Calculated properties

With r²SCAN, we obtain for a Ce$_3$Ga(111) slab [Pm$\bar{3}$m] (outermost layer Ce$_3$Ga, subsurface Ce$_3$Ga) a sphere-integrated magnetic moment of the topmost cerium atoms of 0.97 μ_B. With r²SCAN, we obtain for a BaFe$_2$P$_2$(103) slab [I4/mmm] (outermost layer Fe, subsurface P) a sphere-integrated magnetic moment of the topmost iron atoms of 2.78 μ_B. Calculations on a Ba$_2$Ru$_3$O$_9$(100) slab [I23] (outermost layer a half-occupied layer of Ba, subsurface a half-occupied layer of O, a half-occupied layer of O, a half-occupied layer of Ba and RuO$_3$) with r²SCAN yield a sphere-integrated magnetic moment of the topmost ruthenium atoms of 1.31 μ_B. Calculations on a SrTi$_4$O$_8$(001) slab [P$\bar{1}$] (outermost layer a half-occupied layer of Sr, subsurface 3 O) with r2SCAN+U (remark: The ionisation energy lies outside the usual range, so it may be wrong) yield a sphere-integrated magnetic moment of the topmost titanium atoms of 0.01 μ_B. Calculations on the (10-1) surface of Na3Mn2SbO6 [C2/m] (ending in O over Na3Mn2SbO4) with r2SCAN+U yield a sphere-integrated magnetic moment of the topmost manganese atoms of 4.03 μ_B. Calculations on a tetragonal chromium monoboride(101) slab [I4$_1$/amd] (outermost layer Cr, subsurface B and Cr) with r²SCAN yield a sphere-integrated magnetic moment of the topmost chromium atoms of 2.50 μ_B. Calculations on a Mn$_3$WO$_6$(11$\bar{2}$0) slab [R$\bar{3}$] (outermost layer a half-occupied layer of Mn, subsurface 2 O) with r2SCAN+U yield a sphere-integrated magnetic moment of the topmost manganese atoms of 3.77 μ_B. Calculations on an Y$_2$Mn$_2$B$_2$C(20$\bar{1}$) slab [C2/m] (outermost layer B, subsurface Mn) with r²SCAN yield a sphere-integrated magnetic moment of the topmost manganese atoms of 2.71 μ_B. Calculations on the (111) surface of Ba2YbReO6 [Fm-3m] (ending in half a plane of Yb over BaO3) with r²SCAN yield a sphere-integrated magnetic moment of the topmost ytterbium atoms of 0.28 μ_B and a sphere-integrated magnetic moment of the topmost rhenium atoms of 0.41 μ_B. With r2SCAN+rVV10, we obtain for a Gd(NO$_3$)(OH)$_2$(10$\bar{1}$) slab [P2$_1$] (outermost layer a half-occupied layer of O, subsurface N (out of NO), O (out of GdO), O, Gd (out of GdO), O (out of NO), H, H, a half-occupied layer of O and 2 O) a sphere-integrated magnetic moment of the topmost gadolinium atoms of 6.87 μ_B. Calculations on a UTeSe(101) slab [Pnma] (outermost layer Te, subsurface U) with r2SCAN+rVV10 yield a sphere-integrated magnetic moment of the topmost uranium atoms of 2.09 μ_B. With r²SCAN, we obtain for a (011) slab of CrN (chromium nitride) [Immm] (outermost layer a half-occupied layer of N, subsurface Cr) a sphere-integrated magnetic moment of the topmost chromium atoms of 1.99 μ_B. With r2SCAN+U+rVV10, we obtain for a Cr$_2$XeF$_{10}$(100) slab [P$\bar{1}$] (outermost layer F, subsurface XeF) a sphere-integrated magnetic moment of the topmost chromium atoms of 1.57 μ_B. Calculations on a BaDy$_2$NiO$_5$(100) slab [Immm] (outermost layer BaDy$_2$NiO$_5$, subsurface BaDy$_2$NiO$_5$) with r2SCAN+U (remark: 4f moments left out) yield a sphere-integrated magnetic moment of the topmost nickel atoms of 1.61 μ_B. Calculations on a CuMg(SeO$_4$)$_2$(10$\bar{2}$) slab [P2$_1$/c] (outermost layer O, subsurface a half-occupied layer of Cu and O) with r²SCAN yield a sphere-integrated magnetic moment of the topmost copper atoms of 0.67 μ_B. Calculations on a Ba$_2$W$_3$O$_{10}$(100) slab [C2/m] (outermost layer a half-occupied layer of O, subsurface O) with r2SCAN+U yield a sphere-integrated magnetic moment of the topmost tungsten atoms of 0.27 μ_B. With r2SCAN+rVV10, we obtain for a Tl$_2$CeP$_2$S$_7$(10$\bar{2}$) slab [P2$_1$/c] (outermost layer Tl, subsurface S) a sphere-integrated magnetic moment of the topmost cerium atoms of 0.98 μ_B. With r²SCAN, we obtain for a (011) slab of CuV$_2$O$_6$ (copper metavanadate) [P$\bar{1}$] (outermost layer O, subsurface V) a sphere-integrated magnetic moment of the topmost copper atoms of 0.61 μ_B. With r²SCAN, we obtain for a MnFe$_3$(0001) slab [P6$_3$/mmc] (outermost layer MnFe$_3$, subsurface MnFe$_3$) a sphere-integrated magnetic moment of the topmost manganese atoms of 4.15 μ_B and a sphere-integrated magnetic moment of the topmost iron atoms of 2.70 μ_B. With r²SCAN, we obtain for a C14 Laves phase NbFe$_2$(10$\bar{1}$0) slab [P6$_3$/mmc] (outermost layer Nb$_2$Fe, subsurface 2 Fe) a sphere-integrated magnetic moment of the topmost iron atoms of 3.09 μ_B. Calculations on a EuBi$_2$O$_4$I(102) slab [P4/mmm] (outermost layer O, subsurface O and EuBi$_2$I) with r²SCAN yield a sphere-integrated magnetic moment of the topmost europium atoms of 6.01 μ_B. With r²SCAN, we obtain for a C14 Laves phase TaCo$_2$(10$\bar{1}$1) slab (outermost layer a half-occupied layer of Co, subsurface 2 Co) a sphere-integrated magnetic moment of the topmost cobalt atoms of 1.70 μ_B. With r2SCAN+U, we obtain for a NiMn(SeO$_4$)$_2$(10$\bar{1}$2) slab [P$\bar{3}$m1] (outermost layer O, subsurface 2 O) a sphere-integrated magnetic moment of the topmost nickel atoms of 1.68 μ_B and a sphere-integrated magnetic moment of the topmost manganese atoms of 4.18 μ_B. With r²SCAN, we obtain for a Sr$_2$Cu(AsO$_4$)$_2$(310) slab [C2/m] (outermost layer 3 O, subsurface O) a sphere-integrated magnetic moment of the topmost copper atoms of 0.61 μ_B. With r2SCAN+U, we obtain for a (210) slab of MnFeO(BO$_3$) [Pnma] (outermost layer 3 O, subsurface O) a sphere-integrated magnetic moment of the topmost oxygen atoms of 0.15 μ_B, a sphere-integrated magnetic moment of the topmost manganese atoms of 4.08 μ_B and a sphere-integrated magnetic moment of the topmost iron atoms of 3.86 μ_B. With r2SCAN+U, we obtain for the (110) surface of V2SiO4 [Fd-3m] (ending in half a plane of V over O) a sphere-integrated magnetic moment of the topmost vanadium atoms of 1.61 μ_B. Calculations on a Rb$_2$CuBr$_2$Cl$_2$(100) slab [Cmce] (outermost layer Br, subsurface Rb) with r2SCAN+rVV10 yield a sphere-integrated magnetic moment of the topmost copper atoms of 0.55 μ_B. Calculations on the (10-11) surface of NiCu [P63/mmc] (ending in half a plane of Cu over Ni) with r²SCAN yield a sphere-integrated magnetic moment of the topmost nickel atoms of 0.68 μ_B. With r2SCAN+U, we obtain for a SrNi$_2$F$_6$(11$\bar{2}$0) slab [P$\bar{3}$1m] (outermost layer 2 F, subsurface F) a sphere-integrated magnetic moment of the topmost nickel atoms of 1.70 μ_B. Calculations on a Li(O$_2$)$_4$(11$\bar{2}$0) slab [R$\bar{3}$m] (outermost layer a half-occupied layer of O, subsurface LiO$_4$) with r2SCAN+rVV10 yield a sphere-integrated magnetic moment of the topmost oxygen atoms of 0.53 μ_B. With r²SCAN, we obtain for a MgNi$_2$O$_4$(101) slab [I4$_1$/a] (outermost layer a half-occupied layer of Ni, subsurface Mg) a sphere-integrated magnetic moment of the topmost nickel atoms of 1.44 μ_B. Calculations on the (101) surface of GdNiSb2 [P4/nmm] (ending in Sb over NiSb) with r²SCAN yield a sphere-integrated magnetic moment of the topmost gadolinium atoms of 7.09 μ_B.